Computed values

Formula, Symmetry, System, Theory, Remark, Result
rhombohedral BaCu2Al(10-10) slab, "R-3m, no. 166", 7.4 Å film, PBEsol, -, work function 3.45 eV
rhombohedral YSiO, "R-3m, no. 166", -, PBEsol, -, enthalpy of formation -2.25 eV atom⁻¹
InNbO3, -, "neutral vacant niobium site (Va_Nb) in a sheet, 30-atom cell", HISS, doubtful, ionization potential (IP) 6.47 eV
hexagonal MgScAu2Si2, "P-6m2, no. 187", -, PET-OMat-S (machine-learned potential), -, stiffness matrix element C44 31.17 GPa; Poisson's ratio (Hill) 0.320; polycrystalline longitudinal sound velocity 4.302 km s⁻¹; polycrystalline transverse sound velocity 2.213 km s⁻¹; Debye temperature from elastic constants 282.6 K
hexagonal MgHf2C, "P63/mmc, no. 194", "neutral vacant magnesium site (Va_Mg), 32-atom cell", optB88-vdW, -, average DOS within approximately ±0.4 eV of the Fermi level 0.659 states/eV per atom
Ba5Mg4In4, C2/m, "(101) surface, 9.4 Å film", PET-OMAD-S (machine-learned potential), "doubtful: the cells may differ in a second way, such as a distortion that only some of them made, so their differences needn't come from the stated change", specific surface energy 0.42 J/m2
orthorhombic Sc2Pt4SiGe, "Amm2, no. 38", -, PET-OMAD-S (machine-learned potential), -, volume 16.0 Å3/atom
cubic Sr3Ta4O12, "Im-3, no. 204", -, LDA, doubtful, average DOS within approximately ±0.4 eV of the Fermi level 0.158 states/eV per atom
Nb7Rh6, R-3m, "(10-11) surface, 8.9 Å film", HSE06, doubtful: it includes the strain energy of another functional's geometry, specific surface energy 2.69 J/m2
TiTa2Si4Ge2, P1, -, LDA, doubtful: it includes the strain energy of another functional's geometry, ΔE_mix vs. C222 TiTa2Ge6 and C222 TiTa2Si6 17.99 meV atom⁻¹
Rh6CoPt2, C2/m, -, MACE-MPA-0 (machine-learned potential), without LO-TO splitting, highest phonon wavenumber at q = 0 (without LO–TO splitting) 207 cm^-1
Pt2PdNi9, P4/mmm, -, r2SCAN, -, average DOS within approximately ±0.4 eV of the Fermi level 1.148 states/eV per atom; spin polarization near the Fermi level -73.72 %; highest spin magnetic moment among all atomic sites 0.895 Bohr magnetons
hexagonal Ti6CuTe2, "P-62m, no. 189", -, HSE06, -, theoretical band-gap energy 0.00 eV
rhombohedral Ti3CoS6, "R-3, no. 148", -, LDA, -, average DOS within approximately ±0.4 eV of the Fermi level 0.516 states/eV per atom
monoclinic Nb2S(100) slab, "C2/m, no. 12", 20.4 Å film, r2SCAN, -, work function 3.93 eV
rhombohedral CaBi2HfO6, "R3, no. 146", "antimony atom occupying a bismuth lattice site (Sb_Bi) (site 2 of 2), 1 in 6", HSEsol, -, theoretical widest band gap in the vicinity of the Fermi level 3.953 eV; theoretical energy separation between the highest filled and lowest empty states 3.953 eV
rhombohedral As, -, "two-dimensional crystal, 2 layers", r²SCAN+D3(BJ), doubtful, cleavage energy Ecl 0.44 J/m2
trigonal Mn2AlO6(10-10) slab, "P-31m, no. 162", 16.3 Å film, HSE06, doubtful, theoretical band-gap energy 0.45 eV
hexagonal YSeF(11-20) slab, "P63/mmc, no. 194", 7.9 Å film, HSE06, -, avg. NN distance rNN 2.434 Å; film thickness t from the outermost nuclear positions 6.568 Å; shortest interatomic contact 2.124 Å
hexagonal NbCoP(10-10) slab, "P-62m, no. 189", 20.8 Å film, HISS, -, work function 3.63 eV
GdFe2B2, I4/mmm, -, optPBE-vdW, -, average DOS within approximately ±0.4 eV of the Fermi level 0.812 states/eV per atom; spin polarization near the Fermi level -32.67 %; highest spin magnetic moment among all atomic sites 6.780 Bohr magnetons
tetragonal Cd2GeSiP4, "I-4, no. 82", -, HSE06, -, GH 41.78 GPa; Young's modulus (Voigt–Reuss–Hill average) 106.6 GPa; stiffness matrix element C11 121.6 GPa; stiffness matrix element C12 57.03 GPa; stiffness matrix element C13 62.34 GPa; stiffness matrix element C33 106.6 GPa
trigonal Hf2CoCuGe2(11-20) slab, "P3m1, no. 156", 8.1 Å film, AM05, doubtful: it includes the strain energy of another functional's geometry, specific surface energy 2.20 J/m2
cubic Mn2FeGe(110) slab, "F-43m, no. 216", 4.0 Å film, r2SCAN, -, average DOS within approximately ±0.2 eV of the Fermi level 0.678 states/eV per atom; spin polarization near the Fermi level -33.28 %; highest spin magnetic moment among all atomic sites 4.184 Bohr magnetons
triclinic WReTe4, "P-1, no. 2", "two-dimensional crystal, 1 layer", PET-OMat-S (machine-learned potential), doubtful: it includes the strain energy of another functional's geometry, enthalpy of formation -0.08 eV atom⁻¹
TaPd6Cu5, -, "film with its surfaces parallel to the (010) planes, about 12 Å thick ({110} on the underlying tetragonal axes), with Au for the outermost Cu", LDA, -, average DOS within approximately ±0.2 eV of the Fermi level 0.356 states/eV per atom
trigonal Ti6Pb2O, "P-3m1, no. 164", "germanium atom occupying a lead lattice site (Ge_Pb), 1 in 6", BLYP, doubtful: it includes the strain energy of another functional's geometry, ΔE_sub -1.07 eV
rhombohedral MoSiC2, "R3m, no. 160", -, PET-MAD-S 1.6 (machine-learned potential), -, incompressibility 211 GPa
orthorhombic ordered Ga0.125Al0.875N, "Amm2, no. 38", "neutral vacant aluminum site (Va_Al) (site 1 of 5), 48-atom cell", HSE06, -, theoretical widest band gap in the vicinity of the Fermi level 3.356 eV; theoretical energy separation between the highest filled and lowest empty states 0.123 eV; highest spin magnetic moment among all atomic sites 0.465 Bohr magnetons
triclinic Ti5V3O16, "P1, no. 1", -, MACE-MPA-0 (machine-learned potential), -, incompressibility 175 GPa
monoclinic Be8PO7, "Cc, no. 9", middle pair, HSE06, -, theoretical widest band gap in the vicinity of the Fermi level 3.959 eV; theoretical energy separation between the highest filled and lowest empty states 1.859 eV; total spin moment per cell 2 Bohr magnetons; highest spin magnetic moment among all atomic sites 0.324 Bohr magnetons
ZrRuFeSn, F-43m, -, BEEF-vdW, -, theoretical band-gap energy 0.00 eV